First-principles data

1. orthorhombic BTO, +4.5% shear, axes [010] and [001]: optPBE-vdW energy relative to the unstrained cell 1.570 meV/atom, shear stress 0.634 GPa
2. NaF2 [C2/m, #12]: LDA calculated band gap 1.36 eV
3. Mo2RhCu [P4/mmm, #123]: HSE06 density of states within about 0.2 eV of the Fermi level 0.673 states/eV per atom, mean Fermi velocity 5.934 10⁵ m/s
4. Hf6Ga2C [P4/mmm, #123], lattice fixed to that of Ti6Ga2C: PBEsol+SOC density of states within about 0.2 eV of the Fermi level 0.623 states/eV per atom